DFT results

When P on Si's site next to a vacancy of Si in 4H-SiC in P63mc (on the hexagonal site of Si and the quasi-cubic site of Si, net spin 2 μB at charge -1 and 1 μB at charge -2) is calculated with HISS (remark: such values missed their lab check), the vertical emission energy for radiative capture of an electron by the defect in charge state -1 is 0.59 eV, the Franck-Condon photoionization energy for electron release from charge -2 is 1.45 eV, the vertical photoluminescence energy for hole capture at charge -2 is 2.23 eV and the vertical valence-band-to-defect transition energy, initial charge -1 is 3.09 eV.